First-principles data

Q: What does DFT (r2SCAN) give for the Σ37 (750)[001] symmetric tilt grain boundary in fcc Rh?
A: The radius of the largest interstitial hole, to the nearest nucleus is 2.13 Å.

Task: estimate the DFT (r2SCAN) result for the Σ7 (41-50) twin boundary in WC-type TaN (remark: a lower structure may exist).
Answer: radius of the largest interstitial hole, to the nearest nucleus 2.15 Å